First-principles data

## H_i near the a-Y₂O₃/a-SiO₂ interface, d = 2.0 Å from interface 1 into a-SiO₂, bonding: 1 O (q = +1), 1 Si (q = -1)
HISS results
remark: one site in one model; a metastable level in HSE06; includes a wider rearrangement of the stack; the H stays a proton, with its electrons on the stack's own atoms; not converged with the cell's size; the same calculation in HSE06 missed its lab check
transition level above valence band of amorphous Y2O3 (0/-1): 1.89 eV